* beta-gallium(III) oxide (C2/m), As_O, charge +2, spin 1/2, on the O site with 3 Ga at a mean 1.91 Å, about C1 symmetry, nucleus: Ga with 4 O at 1.82 to 1.89 Å, 3.06 Å from the atom with the most spin: DFT-HSE06 (remark: this charge is never the stable one; the isotropic part lacks core polarization) principal ⁶⁹Ga hyperfine value (smallest in size) -21.3 MHz, principal ⁶⁹Ga hyperfine value (middle in size) -23.3 MHz, principal ⁶⁹Ga hyperfine value (largest in size) -23.7 MHz
* clean (110) surface of NiAl, surface Al atom (bonded to 6 Ni and 2 Al, and to N of the adsorbate; 0.2 Å above the adsorbate-free surface's top heavy atom; one of 2 alike) beside reacted SiH(NMe2)3 (split into C6H18N3Si (on Al and Ni) and H (on Ni)), 1.08 nm⁻² coverage: PBEsol ΔSCF on r2SCAN+rVV10 geometries (remark: its lab check passed, but had no case like this; its calibration, in a metal, may not carry over; other products may be lower) core-level Al 2p3/2 binding energy (from the Fermi level, calibrated to one measured line) 72.87 eV
* gas-phase protolysis Mo(CH2CHCH2)Cp(CO)2 + HCl → Mo(CH2CHCH2)Cl(CO)2 + CpH: transition-state theory with Eckart tunneling on PW6B95-D3(BJ)//ωB97X-D3(BJ) (remark: the same calculation in ωB97M-V missed its lab check on rates) log10 of the rate constant in cm³ molecule⁻¹ s⁻¹ (100 °C, high-pressure limit) -30.3, log10 of the rate constant in cm³ molecule⁻¹ s⁻¹ (200 °C, high-pressure limit) -26.7, log10 of the rate constant in cm³ molecule⁻¹ s⁻¹ (300 °C, high-pressure limit) -24.3, log10 of the rate constant in cm³ molecule⁻¹ s⁻¹ (400 °C, high-pressure limit) -22.6
* Ru(dmbd)(CO)2 adsorbed on Ru/Si-terminated CsCl-type RuSi(110), dmbd: 2,3-dimethylbutadiene: optB88-vdW//rev-vdW-DF2 (remark: the same calculation in rev-vdW-DF2 missed its lab check) formation energy (against Ru(s), CH4(g), H2O(g) and H2(g)) 7.12 eV
* t-Hf₀.₅Zr₀.₅O₂:Mg (P42/nmc) with 3.12% Mg on the cation sublattice and 1.56% charge-compensating V_O on the O sublattice, zero pressure, one Zr₁₆Hf₁₅MgO₆₃ SQS: DFT-r2SCAN (remark: the same calculation in r2SCAN+rVV10 missed its lab check) energy relative to the polar Pca21 phase 41.2 meV per formula unit
* the reaction C2H2* → 2 CH* on W(110): r2SCAN+rVV10//rev-vdW-DF2 (remark: the same calculation in rev-vdW-DF2 missed its lab check) activation barrier from the adsorbed reactant 1.09 eV, energy of the transition state relative to the gas-phase reactant -3.92 eV
* Ir(111) with adsorbed GaCl₃ and no other surface species or termination layer, undissociated, 0.98 molecules/nm²: vdW-DF2 (remark: the same calculation in r2SCAN+rVV10 missed its lab check; counts from the monomer, though the vapour can be largely dimers; at best metastable, as a reacted form is lower in r2SCAN+rVV10) adsorption energy (negative if bound) -1.63 eV
* a-Ta₂O₅ with a surface OH coverage of 4.7 per nm², reaction C5H13O2Si* + H* → C3H8 + C2H6O2Si* at a full inhibitor layer of trimethoxy(propyl)silane (bound by Si(nPr)(OMe)3 + H* → SiC5H13O2* + CH4O; 1.6 per nm²), 1.27 nm² supercell: transition-state theory on ωB97M-V//r2SCAN+rVV10 (remark: r2SCAN+rVV10 missed its lab check on layers' densities and losses; one patch of a glass that a learned potential made; the slab has a lower form; with estimated vibrations) log10 of the rate constant of the forward reaction in s⁻¹ (250 °C) -5.7
* diamond cubic Si (Fd-3m), B on Si's site next to interstitial Mn, charge 0, spin 2, about Cs symmetry, nucleus: Si with 4 Si at 2.35 to 2.42 Å and 1 Mn at 2.81 Å, 2.81 Å from the atom with the most spin, mean of 2 alike: PBEsol on HSE06 geometries (remark: the isotropic part lacks core polarization) isotropic ²⁹Si hyperfine coupling a -4.14 MHz, axial ²⁹Si hyperfine coupling b (A∥ = a + 2b) -0.22 MHz
* a-HfO₂ with a surface OH coverage of 6.7 per nm², reaction O-H* + Ru(tmm)(CO)3 → O-Ru(CO)3(tmm·H)* (Ru(tmm)(CO)3 = tricarbonyl(trimethylenemethane)ruthenium) at a full inhibitor layer of bis(dimethylamino)dimethylsilane (bound by SiMe2(NMe2)2 + H* → SiC4H12N* + C2H7N; 1.7 per nm²), less one molecule per cell,, 1.19 nm² supercell, gas pressure 10 Pa: transition-state theory on r2SCAN+rVV10 (remark: not checked against measurements; one patch of a glass that a learned potential made; with estimated vibrations) Arrhenius activation energy of the reaction from the adsorbed state (250 °C) 1.64 eV, log10 of the prefactor of the reaction from the adsorbed state in s⁻¹ (250 °C) 11.6, log10 of the rate constant of the reaction from the adsorbed state in s⁻¹ (250 °C) -4.1, log10 of the reverse rate constant in s⁻¹ (250 °C) 2.1, log10 of the forward rate per site in s⁻¹, ignoring the reverse reaction (250 °C) -8.3
* loss of N(CH₃)₃ from surface-bound AlH₃(N(CH₃)₃), giving AlH₃* + N(CH₃)₃*, on Al/Ir-terminated IrAl(110): rev-vdW-DF2 (remark: it probably has a faster way to split) Al-N distance in the transition state (breaking bond) 3.74 Å, magnitude of the transition state's imaginary frequency (rigid slab) 49 cm-1, net Bader charge on the adsorbate in the transition state 0.89 e, zero-point correction to the forward barrier -0.08 eV
* amorphous In-Ga-Zn oxide (In:Ga:Zn = 1:1:4), O atom (bonded to 1 Ga and 3 Zn at 1.87 to 2.14 Å), defect-free, quenched sample 1: r2SCAN with semicore states (remark: such values missed their lab check; a learned potential made the glass) quadrupole coupling C_Q of ¹⁷O 2.70 MHz
* SiO2 on Si3N4 (model 2), N atom (bonded to 3 Si at 1.71 to 1.78 Å; 1.8 Å from the defect's centre; 0.6 Å into the amorphous Si3N4 from the interface) at a Si dangling bond (backed by three N) (charge 0; spin moment 1 μB; 2.3 Å into the amorphous Si3N4 from the interface) in a stack: r2SCAN ΔSCF on HSE06 geometries (remark: atoms' shifts narrowly missed their lab check; one small model of the interface; the mean of any spin-split line) core-level N 1s binding-energy shift (relative to the mean line inside the amorphous Si3N4 without the defect) 0.34 eV
* clean (0001) surface of ruthenium, band of the in-plane vibration of H bonded to three Ru (the higher in wavenumber of 2 such; one mode per cell) at the reacting site before the step Me* + H* → CH4 (earlier: CH4 dissociates at a bond to H), cell area 1.0 nm²: DFT-PBEsol (remark: such values missed their lab check in r2SCAN+rVV10) harmonic wavenumber 915 cm-1
* clean rutile TiO₂(110) surface, etch step COF2(g) → COF (on 1 O) + F (on 1 Ti) (COF2 breaking its C-F bond), 1.15 nm² surface cell: r2SCAN+rVV10 (remark: not checked against measurements; sensitive to the slab's thickness) activation barrier (from the adsorbed state) 0.74 eV, transition-state energy (relative to the separated reactants) -0.01 eV, reverse barrier 1.84 eV, overall barrier (largest rise from any state to a later one) 0.74 eV
* zinc-blende silicon carbide, Pt_C: r2SCAN with HSE06 band edges (remark: a charge may not be stable) zero phonon line (hole capture at charge +1) 1.89 eV, relaxation energy (hole capture at charge +1) 0.44 eV, mean phonon energy (hole capture at charge +1) 58 meV, classical barrier to nonradiative capture (hole capture at charge +1) 1.20 eV, emission width at 300 K (hole capture at charge +1) 0.42 eV
* non-crystalline InGaZnO₄ formed by cooling at 270 kelvin per picosecond, Zn atom (neighbours O at 1.91, 1.95, 2.03 and 2.05 Å; H at 1.79 Å; nearest metal Ga at 3.05 Å; 1.79 Å from the defect) at interstitial H (charge 0; as H on metal; nearest metals Zn at 1.8 Å, Zn at 2.0 Å, In at 2.3 Å, Ga at 2.7 Å and Ga at 3.1 Å): DFT-r2SCAN (remark: a learned potential made the glass; this form is never the stable one in HSE06) net s spin on the atom (in its PAW sphere) -0.014 electrons, net p spin on the atom (in its PAW sphere) -0.007 electrons, net d spin on the atom (in its PAW sphere) 0.074 electrons
* (101)-oriented α-cristobalite SiO₂ with a single-silanol surface concentration of 4.9 × 10¹⁴ cm⁻², F atom (in a molecule with no bond to the surface; bonded to C; one of 6 alike) of intact adsorbed hexafluoroacetylacetone (enol), 0.61 nm⁻² coverage: HSE06 ΔSCF on r2SCAN+rVV10 geometries (remark: not checked against measurements) core-level F 1s binding-energy shift (relative to F bonded to C in gaseous Hhfac, 1.35 Å from its heavy neighbour) 0.08 eV
* nickel substituted for silicon at the (111) twin boundary in MnP-structured NiSi, preferred site, one antisite in every 1.14 nm²: DFT-r2SCAN shortest Ni-Si distance from the antisite atom 2.22 Å, shortest Ni-Ni distance from the antisite atom 2.43 Å, Bader charge of the Ni antisite atom -0.56 e, Voronoi volume of the Ni antisite atom 10.7 Å³
* the reaction SiHCl2* → SiCl2* + H* on Ni-terminated δ-Ni2Si(100) (axes b < a < c): rev-vdW-DF2 (remark: not checked against measurements) reaction energy (each species adsorbed separately) 0.21 eV
* copper dialuminide (I4/mcm), V_Cu–H complex, H adjacent to 2 Al, relative to the defect-free crystal and gas-phase H₂, pure Cu as reservoir for the removed Cu: RPBE on rescaled r2SCAN geometries (remark: not checked against measurements; a site further from the vacancy may bind it more) solution energy (without zero-point energy) 1.53 eV, solution energy (with zero-point energy from r2SCAN) 1.58 eV
* a-InGaZnO (In:Ga:Zn = 1:2:1), O atom (bonded to 1 In, 2 Ga and 1 Zn; to 2 Ga and 1 Zn without the defect; 2.41 Å from the defect) at interstitial H (charge -1; as H on metal; nearest metals Ga at 1.7 Å, Zn at 1.7 Å, Ga at 2.5 Å, Zn at 2.7 Å and Ga at 3.0 Å): LAK on r2SCAN geometries (remark: such values missed their lab check; a learned potential made the glass; usually not the lowest form at this charge; includes a lasting rearrangement of the glass) quadrupole coupling C_Q of ¹⁷O 1.82 MHz
* clean germanium (001) surface with a 2×1 reconstruction, reaction 2 Bi (top layer) → Bi2(g) + a dimer vacancy (desorption of a group V dimer) at the two atoms of one dimer (bare Bi and bare Bi), 2.56 nm² surface cell: rev-vdW-DF2//r2SCAN+rVV10 (remark: not checked against measurements; its electronic state is in doubt) reaction energy (to the separated products) 4.26 eV
* gas-phase reaction Ti(NMe2)3(OSiH3) → Ti(NMe2)3 + OSiH3: a collision-limit estimate on ωB97M-V//PBE0-D3(BJ) (remark: not checked against measurements; unsure, as CCSD(T) disagrees) log10 of an upper bound on the high-pressure rate constant in s⁻¹ (200 °C) -37.3, log10 of an upper bound on the high-pressure rate constant in s⁻¹ (300 °C) -27.5, log10 of an upper bound on the high-pressure rate constant in s⁻¹ (400 °C) -20.6